Simulation summary

When monoclinic CsRb2Ir3Te6 (space group Cm) is calculated with HSE06, the calculated E_gap is 1.52 eV. When NaZn2GaO4 (space group I-42m) (-1% biaxial strain in the (110) plane) is calculated with r2SCAN, the calculated E_gap is 2.14 eV. When tetragonal ordered Mg0.5Cd0.5Te (space group P-4m2) (+3% biaxial strain in the (001) plane) is calculated with HSE06, the calculated E_gap is 2.11 eV. We ran M08-SO on trigonal Ba3SrNb2O9 (space group P-3m1) (+2.4% biaxial strain in the (0001) plane, other dimensions held) and found that its calculated E_gap is 7.26 eV. We ran r²SCAN+SOC on hexagonal TaAu2Al (space group P63/mmc) (on the lattice of ZrAu2Al) and found that its calculated E_gap is 0.00 eV. We ran HSE06 on trigonal GeSi5 (space group P3m1) (-2.25% biaxial strain in the (0001) plane, other dimensions held) and found that its calculated E_gap is 0.93 eV. When tetragonal Ti2PdNiZn2In2 (space group P-4m2) is calculated with AM05, the calculated E_gap is 0.00 eV. We ran optPBE-vdW on trigonal BaTa2F6 (space group P-31m) and found that its calculated E_gap is 0.42 eV. When rhombohedral Li2CdSnBr6 (space group R3) is calculated with GW (G₀W₀@r²SCAN), the calculated E_gap is 4.08 eV. When monoclinic Ba3Sr3As2PBr3 (space group Cm) (+1.2% biaxial strain in the (010) plane) is calculated with N12-SX, the calculated E_gap is 2.06 eV. We ran HSE06 on trigonal SrMgAu2Sn2 (space group P-3m1) and found that its calculated E_gap is 0.00 eV. When orthorhombic In3AlAs2Sb2 (space group Pmm2) is calculated with evGW@r²SCAN, the calculated E_gap is 0.57 eV.